When GaHfSe3 (space group #148) is calculated with r2SCAN+rVV10, the cell volume per atom is 25 Å3/atom. We ran DFT (r2SCAN) on Mg3GaN (space group #221) and found that its shear modulus is 59 GPa and its E is 143 GPa. When the Si3C5 (110) surface (space group #215) is calculated with r2SCAN+rVV10 (remark: a learned potential puts a cut that couldn't be used 0.32 J/m² lower), the IE (semilocal DFT) is 6.55 eV and the χ (semilocal DFT) is 4.89 eV. When KPbBiTeO6 (space group R-3) is calculated with DFT (r2SCAN), the cell volume per atom is 17 Å3/atom. We ran r2SCAN+rVV10 on matlockite lead fluorochloride and found that its shear modulus is 23 GPa and its E is 61 GPa. We ran DFT (r2SCAN) on ScHfCuAl3 (space group #164) and found that its maximum atomic magnetic moment μ_max is 0.32 Bohr magnetons, its μ0M is 0.00 T, its abs(P(EF)) is 0.00 % and its FM stabilisation energy against the most favourable competing order is -16 meV per magnetic atom. When chlorargyrite (silver(I) chloride) is calculated with hybrid DFT (HSE06), the calculated minimum direct band gap is 4.62 eV. As measured, it has a smallest direct gap of 5.15 eV. We ran DFT (r2SCAN) on YSi3 (space group #139) and found that its formation energy per atom is -0.3 eV/atom. When Mg4Ir7Si6 (space group #229) is calculated with DFT (r2SCAN), the formation energy per atom is -0.7 eV/atom. When TiV2C (space group #63) is calculated with DFT (r2SCAN), the cell volume per atom is 11 Å3/atom. When Au2TiAl (space group #225) is calculated with DFT (r2SCAN), the D_calc is 11.81 g/cm3, the formation energy with respect to competing phases is 41 meV atom⁻¹, the cohesive energy of the solid is 4.24 eV/atom and the density of states at the Fermi level is 0.45 per eV per atom. We ran r2SCAN+rVV10 on CsY3HfZr4N9 (space group #156) and found that its formation energy per atom is -1.9 eV/atom. When Ag7Hg4AlSn3TcTe8Se8 (space group #1) is calculated with r2SCAN+rVV10, the D_calc is 6.44 g/cm3, the formation energy with respect to competing phases is 133 meV atom⁻¹ and the cohesive energy of the solid is 2.92 eV/atom. When CoOs2Au3Al4 (space group #129) is calculated with DFT (r2SCAN), the D_calc is 13.19 g/cm3, the formation energy with respect to competing phases is 19 meV atom⁻¹, the cohesive energy of the solid is 4.93 eV/atom and the density of states at the Fermi level is 0.29 per eV per atom. When claudetite (As2O3) (space group P21/c) is calculated with hybrid DFT (HSE06), the calculated energy band gap is 5.1 eV. As measured, it has a band gap of 4.0 eV (monoclinic). We ran hybrid DFT (HSE06) on Zn4Be6Ge3Si7N20 (space group #7) and found that its calculated energy band gap is 5.6 eV. When Li2PbZn3O6 (space group #157) is calculated with r2SCAN+rVV10, the cell volume per atom is 12 Å3/atom. We ran r2SCAN+rVV10 on Mg3ZnBe4Te8 (space group #1) and found that its formation energy per atom is -0.6 eV/atom. We ran DFT (r2SCAN) on the LiCuP2N4 (213) surface (space group #82) (remark: may be polar) and found that its γ_surf is 2.1 J/m². We ran hybrid DFT (HSE06) on TaMo2Te5I (space group #59) and found that its calculated minimum direct band gap is 1.21 eV. We ran the study of adsorption in HSE06 (starting from r2SCAN's structures) on the Hf3TaSi4As4 (001) surface (space group #99) and found that its hybrid-DFT (HSE06) adsorption energy for *H is -0.50 eV, its E_ads of OH (HSE06) is 0.17 eV and its atomic hydrogen adsorption energy minus OH adsorption energy with the HSE06 hybrid functional is -0.67 eV. We ran hybrid DFT (HSE06) on KCuO (space group #63) and found that its calculated energy band gap is 2.6 eV. When BaGaC3 (space group #191) is calculated with r2SCAN+rVV10, the magnetic moment per atom is 0.0 μB/atom. When BeThN2 (space group #33) is calculated with r2SCANh, the calculated energy band gap is 2.8 eV. When the LiTa2S6 (0001) surface (space group #162) is calculated with r2SCAN+D4, the work function is 6.7 eV. We ran DFT (r2SCAN) on KZr5Se6 (space group P-6m2) and found that its D_calc is 6.22 g/cm3, its formation energy with respect to competing phases is 31 meV atom⁻¹, its cohesive energy of the solid is 5.24 eV/atom and its density of states at the Fermi level is 0.34 per eV per atom. We ran DFT (r2SCAN) on CaSc4O6 (space group #63) and found that its formation energy per atom is -3.5 eV/atom. We ran r2SCAN+rVV10 on the antiperovskite Sr3SnO (100) surface (space group #221) and found that its γ_surf is 1.0 J/m². When Cs4SnTe2Se2 (space group Pnma) is calculated with DFT (r2SCAN), the cell volume per atom is 48 Å3/atom. We ran hybrid DFT (HSE06) on Mg4InGa7Te16 (space group #81) and found that its calculated energy gap including spin-orbit interaction is 1.06 eV. When Al3VO6 (space group #148) is calculated with r2SCAN+U, the shear modulus is 137 GPa and the E is 346 GPa. When MgIn10SnTe12Se6 (space group #1) is calculated with r2SCAN+rVV10, the K0 is 23 GPa.